Q: What does r2SCAN+rVV10 give for the band of the umbrella of CH3 bonded to N (3 modes per cell) at the reacting site after the step SiMe2(NMe2)2 → SiMe2(NMe2)* + NMe2* on (0001)-oriented α-Al₂O₃ with a bare surface (supercell cross-section 1.4 nm²) (remark: such values missed their lab check in r2SCAN+rVV10; other bonds also changed, which the equation doesn't show; the product may have lower forms)?
A: The harmonic wavenumber of the band's lowest mode is 1418 cm-1 and the harmonic wavenumber of the band's highest mode is 1453 cm-1.

Task: estimate the r2SCAN+rVV10 result for the band of the skeletal bend at C bonded to O and W (mixed with the skeletal bend at W bonded to five C and four Ru; the higher in wavenumber of 2 such; 5 modes per cell) at the reacting site after the step W(CO)6 → W(CO)5* + CO* on bare Ru(0001) surface (supercell cross-section 1.0 nm²) (remark: such values missed their lab check in r2SCAN+rVV10; the product may have lower forms).
Answer: harmonic wavenumber of the band's lowest mode 445 cm-1 and harmonic wavenumber of the band's highest mode 515 cm-1